[PBEsol] Sc2O2ClBr, substitutional Te impurity at the Br site in a sheet, substituted fraction x = 1/4 (remark: doubtful): vacuum work function = 6.1 eV
[HSE12] Au6Ag5Sn, thin (010)-oriented layer, ~9 Å thick ({11-20} of the parent hexagonal lattice), outermost Ag replaced by Pd: vacuum work function = 4.9 eV
[vdW-DF3-opt1] Cu4Al [P-3m1], (10-10) facet, thickness t = 9.1 Å: vacuum work function = 4.6 eV
[HISS] YSc4 [I4/mmm], (110) surface, 4.7 Å film: vacuum work function = 2.5 eV
[PBEsol] PtAuAg2 [Pmm2], (110) facet, thickness t = 6.9 Å (remark: doubtful: the k-mesh, or the interpolation on it, may be too coarse): vacuum work function = 5.1 eV
[r2SCAN+rVV10] Mg3Pd3Ga2 [Cmcm], (110) facet, thickness t = 7.7 Å: vacuum work function = 3.9 eV
[GAM] TiWNi2Si2 [P21/m], (010) facet, thickness t = 9.0 Å: vacuum work function = 4.5 eV
[PBEsol] layered LiRhO2 [R-3m], (11-20) facet, thickness t = 7.6 Å: vacuum work function = 4.3 eV
[PBEsol] Mg4La2PtAg [Amm2], (110) facet, thickness t = 9.7 Å: vacuum work function = 3.5 eV
[optB88-vdW] NbSn [Cmcm], (001) surface, 4.4 Å film: vacuum work function = 4.4 eV
[r2SCAN] YSc2Cu, thin (110)-oriented layer, thickness t ≈ 8 Å (ordered-cell indices), Li substitution at the outermost Sc sites: vacuum work function = 3.0 eV
[PBEsol] Ca3Mg2In2, thin (001)-oriented layer, thickness t ≈ 10 Å (ordered-cell indices), Sr substitution at the outermost Ca sites: vacuum work function = 2.4 eV
[r2SCAN] TiRu3Al2, (010) film, about 13 Å thick ({110} on the underlying cubic axes): vacuum work function = 4.8 eV
[r2SCAN+rVV10] ZrCoGe [Pnma], (010) facet, thickness t = 7.8 Å: vacuum work function = 4.3 eV
[r2SCAN+SOC] La3N2S [P-3m1], (11-20) surface, 5.7 Å film: vacuum work function = 2.1 eV
[HSE06] Pt2CuIn4 [R-3m], (10-11) facet, thickness t = 3.7 Å: vacuum work function = 3.9 eV
[WC] BaSrAl2 [Cmcm], (110) facet, thickness t = 13.1 Å: vacuum work function = 2.7 eV
[PBEsol] FePt2 [I41/amd], (001) surface, 11.5 Å film: vacuum work function = 5.2 eV
[r2SCAN] Pt5Sn [C2/m], (100) facet, thickness t = 8.3 Å: vacuum work function = 5.1 eV
[PBEsol] TaW2Mo8 [C2/m], (110) facet, thickness t = 12.4 Å: vacuum work function = 4.1 eV
[r2SCAN+rVV10] MnP-type NiGe, (010) facet, thickness t = 6.9 Å: vacuum work function = 4.7 eV
[LDA] LaY4Al2 [R-3m], (11-20) facet, thickness t = 8.0 Å: vacuum work function = 3.6 eV
[PBEsol] TiCoPtGa, thin (100)-oriented layer, ~10 Å thick: vacuum work function = 4.4 eV
[HISS] LaAgZn2 [Pnma], (100) facet, thickness t = 10.5 Å: vacuum work function = 3.2 eV